First-principles data

## OsSb2 (Pnnm)
r2SCAN+rVV10 results
m*_DOS,e: 1.18 mₑ
electron effective mass in the lightest direction: 0.49 mₑ
effective electron mass mn* in the direction of largest mass: 1.49 mₑ
energy separation to the next conduction band at the CBM: 0.93 eV
hole density-of-states effective mass: 0.83 mₑ
smallest principal effective mass of holes: 0.39 mₑ

## In3BS3 (P2_1/m)
r²SCAN results
m*_DOS,e: 1.34 mₑ
electron effective mass in the lightest direction: 0.17 mₑ
effective electron mass mn* in the direction of largest mass: 2.79 mₑ
energy separation to the next conduction band at the CBM: 0.90 eV
hole density-of-states effective mass: 1.59 mₑ
smallest principal effective mass of holes: 0.60 mₑ